Calculated properties

r2SCAN+rVV10 run on Y₈BTe₄S₃ (R3̄m) finished: plasma frequency = 2.44 eV, rms Fermi velocity = 4.26 ×10⁵ m/s, resistivity times mean free path = 38.9 ×10⁻¹⁶ Ω m², lowest plasma frequency = 1.58 eV, highest plasma frequency = 2.78 eV, resistivity times mean free path along best axis = 30.7 ×10⁻¹⁶ Ω m²
r²SCAN run on Zr-Ti-Ga compound ZrTi₂Ga (P4/mmm) finished: plasma frequency = 2.32 eV, rms Fermi velocity = 2.68 ×10⁵ m/s, resistivity times mean free path = 26.5 ×10⁻¹⁶ Ω m², lowest plasma frequency = 2.04 eV, highest plasma frequency = 2.44 eV, resistivity times mean free path along best axis = 24.0 ×10⁻¹⁶ Ω m²
r²SCAN run on BaAuZn (Immm) finished: plasma frequency = 4.19 eV, rms Fermi velocity = 5.58 ×10⁵ m/s, resistivity times mean free path = 17.6 ×10⁻¹⁶ Ω m², lowest plasma frequency = 3.41 eV, highest plasma frequency = 4.73 eV, resistivity times mean free path along best axis = 15.7 ×10⁻¹⁶ Ω m²
r²SCAN run on Ca-Co-Ga compound CaCoGa₂ (Cmcm) finished: plasma frequency = 3.59 eV, rms Fermi velocity = 3.57 ×10⁵ m/s, resistivity times mean free path = 15.2 ×10⁻¹⁶ Ω m², lowest plasma frequency = 1.98 eV, highest plasma frequency = 4.50 eV, resistivity times mean free path along best axis = 9.99 ×10⁻¹⁶ Ω m²
r²SCAN run on La-Ir-Zn compound LaIrZn₂ (Cmcm) finished: plasma frequency = 3.94 eV, rms Fermi velocity = 4.77 ×10⁵ m/s, resistivity times mean free path = 16.5 ×10⁻¹⁶ Ω m², lowest plasma frequency = 2.48 eV, highest plasma frequency = 4.70 eV, resistivity times mean free path along best axis = 11.7 ×10⁻¹⁶ Ω m²
r²SCAN run on Pd6GeAs2 (P-62m) finished: plasma frequency = 4.10 eV, rms Fermi velocity = 4.52 ×10⁵ m/s, resistivity times mean free path = 16.0 ×10⁻¹⁶ Ω m², lowest plasma frequency = 3.91 eV, highest plasma frequency = 4.20 eV, resistivity times mean free path along best axis = 15.2 ×10⁻¹⁶ Ω m²
r²SCAN run on Fe7C3 (P63mc) finished: plasma frequency = 2.47 eV, rms Fermi velocity = 2.06 ×10⁵ m/s, resistivity times mean free path = 20.3 ×10⁻¹⁶ Ω m², lowest plasma frequency = 2.44 eV, highest plasma frequency = 2.53 eV, resistivity times mean free path along best axis = 20.0 ×10⁻¹⁶ Ω m²
r²SCAN run on Y3Mg3IrCuAu (P-6) finished: plasma frequency = 3.43 eV, rms Fermi velocity = 3.33 ×10⁵ m/s, resistivity times mean free path = 15.8 ×10⁻¹⁶ Ω m², lowest plasma frequency = 2.71 eV, highest plasma frequency = 4.55 eV, resistivity times mean free path along best axis = 9.22 ×10⁻¹⁶ Ω m²
r²SCAN run on La-Y-Ga-Al compound LaYGaAl (F4̄3m) finished: plasma frequency = 3.88 eV, rms Fermi velocity = 6.23 ×10⁵ m/s, resistivity times mean free path = 22.3 ×10⁻¹⁶ Ω m²
r²SCAN run on Ti2TaSn (Cmcm) finished: plasma frequency = 3.07 eV, rms Fermi velocity = 2.72 ×10⁵ m/s, resistivity times mean free path = 15.0 ×10⁻¹⁶ Ω m², lowest plasma frequency = 2.83 eV, highest plasma frequency = 3.39 eV, resistivity times mean free path along best axis = 12.7 ×10⁻¹⁶ Ω m²
r2SCAN+U+rVV10 run on Mn3Cl7F (Cm) finished: plasma frequency = 0.21 eV, rms Fermi velocity = 0.98 ×10⁵ m/s, lowest plasma frequency = 0.13 eV, highest plasma frequency = 0.27 eV, resistivity times mean free path along best axis = 877 ×10⁻¹⁶ Ω m², spin polarisation of current = 100 %
r²SCAN run on MgRhGa4 (Pmma) finished: plasma frequency = 4.38 eV, rms Fermi velocity = 7.56 ×10⁵ m/s, resistivity times mean free path = 21.2 ×10⁻¹⁶ Ω m², lowest plasma frequency = 3.71 eV, highest plasma frequency = 5.16 eV, resistivity times mean free path along best axis = 15.6 ×10⁻¹⁶ Ω m²
r²SCAN run on Mg2Ni3Si5 (Cmc21) finished: plasma frequency = 3.88 eV, rms Fermi velocity = 5.42 ×10⁵ m/s, resistivity times mean free path = 19.0 ×10⁻¹⁶ Ω m², lowest plasma frequency = 2.33 eV, highest plasma frequency = 5.28 eV, resistivity times mean free path along best axis = 10.5 ×10⁻¹⁶ Ω m²
r²SCAN run on La2CoSn4 (Amm2) finished: plasma frequency = 2.06 eV, rms Fermi velocity = 3.30 ×10⁵ m/s, resistivity times mean free path = 41.4 ×10⁻¹⁶ Ω m², lowest plasma frequency = 1.31 eV, highest plasma frequency = 2.95 eV, resistivity times mean free path along best axis = 21.6 ×10⁻¹⁶ Ω m²
r²SCAN run on Hf-Mn-Ga compound HfMnGa (P6₃/mmc) finished: plasma frequency = 2.24 eV, rms Fermi velocity = 2.77 ×10⁵ m/s, resistivity times mean free path = 30.3 ×10⁻¹⁶ Ω m², lowest plasma frequency = 1.61 eV, highest plasma frequency = 3.15 eV, resistivity times mean free path along best axis = 16.4 ×10⁻¹⁶ Ω m²
r²SCAN run on La4Ge2C (Cmce) finished: plasma frequency = 0.65 eV, rms Fermi velocity = 2.78 ×10⁵ m/s, resistivity times mean free path = 337 ×10⁻¹⁶ Ω m², lowest plasma frequency = 0.30 eV, highest plasma frequency = 0.80 eV, resistivity times mean free path along best axis = 225 ×10⁻¹⁶ Ω m²